crystal	system	method	remark	result
the reaction MoHCl3* → MoCl3* + H* on Mo(110)	-	harmonic transition-state theory on optB88-vdW//rev-vdW-DF2	the same calculation in rev-vdW-DF2 missed its lab check on barriers; further bonds break past the saddle	log10 of the rate constant of the forward reaction in s⁻¹ at 200 °C 6.5; log10 of the rate constant of the forward reaction in s⁻¹ at 300 °C 7.8; log10 of the rate constant of the forward reaction in s⁻¹ at 400 °C 8.7; log10 of the reverse rate constant in s⁻¹ at 300 °C, per site at unit coverages 12.1
splitting of chemisorbed SiCl₂F₂ into adsorbed SiClF₂ and a chlorine adatom on Si-terminated NbSi₂(101̄2)	-	harmonic transition-state theory on RPBE//rev-vdW-DF2	the reactant is unbound in this method, so this means little	log10 of the rate constant of the forward reaction in s⁻¹ at 200 °C 5.0; log10 of the rate constant of the forward reaction in s⁻¹ at 300 °C 6.3; log10 of the rate constant of the forward reaction in s⁻¹ at 400 °C 7.1
SiH₃Cl* dissociation into SiH₃* and Cl* on the Si-terminated (112) surface of tetragonal MoSi₂ with 12.1 preadsorbed O atoms per nm²	1.24 nm² cell	harmonic transition-state theory on r²SCAN+rVV10//rev-vdW-DF2	the same calculation in rev-vdW-DF2 missed its lab check on clean surfaces' barriers; the surface itself rearranges; the layer has a lower arrangement that the search missed; may include a further rebuilding of the surface	log10 of the rate constant of the forward reaction in s⁻¹ at 200 °C -1.4; log10 of the rate constant of the forward reaction in s⁻¹ at 300 °C 1.0; log10 of the rate constant of the forward reaction in s⁻¹ at 400 °C 2.7; log10 of the reverse rate constant in s⁻¹ at 300 °C, per site at unit coverages 0.5
CHOH(ads) → COH(ads) + H(ads) on Al₃Sc(111) with mixed Al/Sc termination	-	harmonic transition-state theory on r²SCAN+rVV10//rev-vdW-DF2	the same calculation in rev-vdW-DF2 missed its lab check on barriers	log10 of the rate constant of the forward reaction in s⁻¹ at 200 °C -0.8; log10 of the rate constant of the forward reaction in s⁻¹ at 300 °C 1.8; log10 of the rate constant of the forward reaction in s⁻¹ at 400 °C 3.6; log10 of the reverse rate constant in s⁻¹ at 300 °C, per site at unit coverages 6.4